Computed values

Compound, Case, Theory, Result
Sn(NMe2)4 adsorbed on a free monolayer of MoS2, "coverage 0.72 per nm², intact", r2SCAN+rVV10, shortest nonbonded distance from adsorbate H to surface S 2.80 Å; largest change in Sn-N bond length on adsorption 0.012 Å
acetic acid adsorbed on a free monolayer of WS2, "coverage 0.72 per nm², intact", r2SCAN+rVV10, shortest nonbonded distance from adsorbate H to surface S 3.00 Å; largest change in C-O bond length on adsorption 0.003 Å; largest change in C-H bond length on adsorption 0.001 Å; largest change in O-H bond length on adsorption 0.001 Å